First-principles data

Formula  Space group  Theory  Calculated bandgap [eV]
Cs₂Pt (cesium platinide)  Fm3̄m  DFT-HSE06  2.06
Si2CSn  Fmm2  DFT-HSE06  0.39